F6GaNi (R-3) | PBEsol+SOC | maximum local spin moment 0.815 Bohr magnetons | max. abs. orbital moment on a single atom 0.054 Bohr magnetons